Calculated properties

the gas-phase reaction CH2CHNCCH2 → CH2CN + CH2CH was studied in a collision-limit estimate on ωB97M-V//PBE0-D3(BJ) with Lindemann falloff (remark: not checked against measurements), where its log10 of an upper bound on the rate constant in s⁻¹ (300 °C, in 100 Pa of N2) equals -7.5.
Within rev-vdW-DF2, the step HCOOH* → HCO* + OH* on the (10-15) surface of ruthenium precovered with 1.8 (EtCp) per nm² (cell cross-section 1.69 nm^2) (remark: this method missed its lab check on clean surfaces' barriers; an adsorbed state may be short-lived) is found to have an activation barrier from the adsorbed reactant of 0.53 eV.
Within PBEsol on r²SCAN geometries, interstitially incorporated Ni in amorphous GeSe (averaged over cells with only the lowest-energy site of each counted) (remark: not checked against measurements; a learned potential made the glass; charge or spin leaves the guest in some cells; inside a band) is found to have a transition level above valence band (+3/+2) of -0.30 eV.
thermal ALD of ZrSi2 on Si-terminated ZrSi2(021) (axes c < a < b) from Zr(CH3)2Cp2, then SiH2Cl2 (doses: 10 Pa for 2 s then 100 Pa for 10 s, with 5 s purges) was studied in a mean-field microkinetic model on optB88-vdW//rev-vdW-DF2 (worse than guessing on published processes) (remark: this model missed its lab check; the model has no sink for the precursor's carbon, so any that stays limits growth; some by-products' volatility is assumed; no growth of ZrSi2, with solid C favoured; that may be false, as this functional puts deposition too far uphill), where its net Si growth per cycle (300 °C) equals 0.00 atoms/nm² and its net Zr growth per cycle (300 °C) equals 0.00 atoms/nm².
An O atom (in C8H24N4O3Ta; bonded to 2 O) of the adsorbed product of the step O-Ta(NMe2)4* + O3 → O-Ta(NMe2)3(NMeCH2-OOOH)* (earlier: Ta(NMe2)5 binds at O-H and loses NMe2 as HNMe2) on silanol-terminated SiO2 (α-cristobalite, (101) face) with 4.9 single ≡Si–OH sites per nm² (0.61 nm⁻² coverage) was studied in r²SCAN+rVV10 (remark: the product may have lower forms), where its shortest bond length O-O equals 1.41 Å, its longest bond length O-O equals 1.47 Å and its height above the adsorbate-free surface's top heavy atom equals 2.4 Å.
the reaction SiH2I2* → SiHI2* + H* on Ni-terminated δ-Ni2Si(100) (axes b < a < c) precovered with 2.9 PF3 per nm² (cell cross-section 1.05 nm^2) was studied in harmonic transition-state theory on optB88-vdW//rev-vdW-DF2 (remark: the same calculation in rev-vdW-DF2 missed its lab check on clean surfaces' barriers; the layer rearranges into a higher form than its reference, and a lower one may exist; a pose with a barely broken bond is lower; an adsorbate has partly split; an adsorbed state may be short-lived; it may split as it lands), where its log10 of the forward rate constant in s⁻¹ (200 °C) equals 12.6, its log10 of the forward rate constant in s⁻¹ (300 °C) equals 12.7 and its log10 of the forward rate constant in s⁻¹ (400 °C) equals 12.8.
the gas-phase dissociation Y(NMe2)2(OH)⁺ → Y(NMe2)2 + OH⁺ was studied in ωB97M-V//ωB97X-D3(BJ) (remark: not checked against measurements), where its dissociation energy at 0 K equals 11.50 eV.
the reaction I2* → 2 I* on Co/Si-terminated CoSi2(110) was studied in harmonic transition-state theory on rev-vdW-DF2 (remark: this method missed its lab check on barriers; no saddle, as the path falls straight to the products; a reactant or product has no intact minimum), where its log10 of the backward rate constant in s⁻¹ (300 °C, per site at unit coverages) equals -3.4.
Within DFT (r2SCAN), a phosphorus interstitial in InP (spin-polarized, total moment 1 μB at charge state 0 and 0 μB at charge state -1) (remark: one charge would lose its carrier to a band; such values missed their lab check) is found to have an emission width at 0 K (hole capture at charge -1) of 0.12 eV.
Within r²SCAN+rVV10, a regular In–O bond near the Al2O3/cation-terminated In0.5Ga0.5As(001) interface (0.5 Å into the amorphous Al2O3 from interface 1, the upper cation-terminated (001) face of In0.5Ga0.5As against Al2O3, total charge 0, reaction: among the atoms of In-O + H2, a step that breaks As-In, As-In, Ga-O, In-O and H-H and forms In-O, In-O, Ga-H and O-H) (remark: one path at one site in one model; a more direct path may be much lower; not checked against measurements) is found to have an energy of the transition state relative to the neutral site alone and H2 in the gas of 0.96 eV.
A Ga atom (bonded to 3 O at 1.85 to 1.92 Å and 1 In at 2.77 Å; 1.5 Å from the defect's centre; 6.8 Å into the amorphous InGaZnO4 from the interface) at an O vacancy (charge 0; 6.3 Å into the amorphous InGaZnO4 from the interface) in a stack of amorphous HfO2 on amorphous InGaZnO4 was studied in HSE06 ΔSCF (remark: atoms' shifts narrowly missed their lab check; one small model of the interface; includes a wider rearrangement of the stack), where its core-level Ga 2p binding-energy shift (relative to the same atom without the defect) equals -0.39 eV.
Within r²SCAN with semicore states, an O atom (bonded to 1 In and 3 Zn at 1.89 to 2.21 Å) in amorphous InGaZnO4 quenched at 3 K/ps (quenched structure 6, no defects) (remark: such values missed their lab check; a learned potential made the glass) is found to have a quadrupole coupling C_Q of ¹⁷O of -1.65 MHz.
Within PBEsol on HSE06 geometries, a magnesium–hydrogen defect pair (Mg_{Al}–H_{i}) in AlN (charge +1, spin 1/2, about Cs symmetry, nucleus: N with 3 Al at 1.91 Å and 1 Mg at 2.23 Å, with the most spin) is found to have an isotropic ¹⁴N hyperfine coupling a of 7.29 MHz, an axial ¹⁴N hyperfine coupling b (A∥ = a + 2b) of 16.3 MHz, a quadrupole coupling eQVzz/h of ¹⁴N of 2.62 MHz and a net spin on the atom (in its Voronoi cell) of 0.351 electrons.
Within rev-vdW-DF2//r²SCAN+rVV10, the etch step (*N)SiF3 + HCl(g) + NH3(g) → *NH + NH3(g) + SiClF3(g) (HCl breaking the last Si-N back bond, with NH3 as the proton's relay; once the site has reacted with 2 HF) on β-Si3N4(0001) slab capped with 6.0 NH2/nm² and 6.0 NH/nm² (supercell cross-section 1.50 nm²) (remark: r2SCAN+rVV10 missed its lab check on barriers; a higher saddle may lie on the way) is found to have a transition-state energy (relative to the separated reactants) of -0.47 eV and a reverse barrier (from the adsorbed products) of 0.98 eV.
the Si(OH)3-Si(SiH3)2GeH3 + HF reaction in water (Si-Si cleavage, SiGe cluster model) (3 additional explicit water molecules, 1 M etchant, associative mechanism) was studied in LC-ωPBE-D3(BJ)/SMD//B3LYP-D4 (remark: this method missed its lab check), where its Gibbs energy barrier at 25 °C (largest rise from the reactants or any minimum reached first) equals 69.6 kJ/mol and its log10 of the Eyring rate per bond in s⁻¹ (25 °C, 1 mol/L of etchant) equals 0.6.
Within LAK ΔSCF on r²SCAN geometries, an In atom (with a share of the trapped electrons; neighbours O at 2.05, 2.09, 2.15 and 2.23 Å; nearest metal In at 2.91 Å; 2.16 Å from the defect) at an O vacancy with one H 2.6 Å away (charge -1; as H on metal; the missing O was bonded to 3 In and 1 Ga; the metals nearest to the vacant site are In at 1.7 Å, Ga at 2.2 Å, In at 2.2 Å, Ga at 2.5 Å and Ga at 3.5 Å) in amorphous oxide of In and Ga in the atomic ratio 2:1 (remark: not checked against measurements; a learned potential made the glass; metals trap two of the electrons, and in HSE06 such forms are almost never as stable as charge +1; without the cell's charged background, about 0.2 eV higher per unit of positive charge) is found to have a core-level In 3d binding-energy shift (relative to its element's mean in the defect-free film) of -0.51 eV.
A gallium dopant on a zirconium site in m-ZrO2 (total magnetic moment 2 μB for q = +1 and 1 μB for q = 0, metastable configuration at q = 0) was studied in hybrid DFT (HSE06) (remark: the same atoms are lower as another defect; such values missed their lab check), where its effective phonon energy (charge +1, along the +1/0 configuration coordinate) equals 28 meV, its relaxation energy (charge 0, from the geometry of charge +1) equals 1.40 eV, its Huang Rhys factor (charge 0, from the geometry of charge +1) equals 42, its effective phonon energy (charge 0, along the +1/0 configuration coordinate) equals 29 meV and its emission width at 0 K (electron capture at charge +1) equals 0.49 eV.
the reaction Al(N(CH3)2)3* → Al(N(CH3)2)2* + N(CH3)2* on Al-terminated θ-CuAl2(001) precovered with 15.9 Al per nm² (cell cross-section 1.83 nm^2) was studied in RPBE//rev-vdW-DF2 (remark: an adsorbed state may be short-lived; the surface itself rearranges), where its activation barrier from the adsorbed reactant equals 0.42 eV.
Within r²SCAN+rVV10//rev-vdW-DF2, the reaction MoCl5* + SiCl3* → MoCl4* + SiCl4* on Si-terminated hexagonal MoSi2(10-11) (remark: the same calculation in rev-vdW-DF2 missed its lab check; the surface itself rearranges; further bonds break past the saddle) is found to have an activation barrier from the separately adsorbed reactants of 1.08 eV.
Within DFT (r2SCAN), hydrogen at an interstitial site in Ta (P42/mnm) (energetically preferred site, H with 4 neighboring Ta) (remark: rough, from a coarse k-mesh) is found to have a relaxation volume of 2.1 Å³.
An O atom (bonded to 2 Ga and 1 Zn; 2.90 Å from the defect) at interstitial H (charge +1; as a hydroxyl; nearest metals Ga at 2.4 Å, Zn at 2.5 Å, Ga at 3.0 Å, Ga at 3.1 Å and Ga at 3.2 Å) in amorphous Ga-Zn oxide (Ga:Zn = 5:1) was studied in HSE06 on r²SCAN geometries (remark: such values missed their lab check; a learned potential made the glass), where its quadrupole coupling C_Q of ¹⁷O equals 5.67 MHz.
an O dangling bond (backed by three Hf) with added H near the interface of amorphous HfO2 on monolayer WS2 (distance from interface 2 into the amorphous HfO2: 1.5 Å) was studied in HSE06+D3(BJ) (remark: one site in one model; a lower structure may be missing; not checked against measurements), where its binding energy (positive if bound) relative to interstitial H 5.6 Å into the amorphous HfO2 (Fermi level at mid-gap of monolayer WS2) equals 0.45 eV and its binding energy (positive if bound) relative to interstitial H 5.6 Å into the amorphous HfO2 (Fermi level at the CBM of monolayer WS2) equals 0.45 eV.
the reaction Al(N(CH3)2)(iPr-amd)* → Al(N(CH3)2)* + iPr-amd* on Al-terminated Ni2Al3(10-11) (iPr-amd: N,N'-diisopropylacetamidinate) was studied in harmonic transition-state theory on rev-vdW-DF2 (remark: this method missed its lab check on barriers; a much lower path may exist; DFT didn't follow the whole path), where its log10 of the forward rate constant in s⁻¹ (200 °C) equals -2.5, its log10 of the forward rate constant in s⁻¹ (300 °C) equals 0.2, its log10 of the forward rate constant in s⁻¹ (400 °C) equals 2.1 and its log10 of the backward rate constant in s⁻¹ (300 °C, per site at unit coverages) equals -1.9.
The recoil ejection of F from the surface of clean Ge(100)-p(2×2) buckled-dimer surface after addition of 1.6 HF per nm² (F recoil perpendicular to and away from the surface, outermost site, 1 F–Ge surface bond, cell area 1.28 nm², 0 K) was studied in DFT (r2SCAN) (remark: Bader's method divides the host's own bonds unreliably), where its mean Bader charge of the Ge bonded to it (before the kick) equals 0.63 e.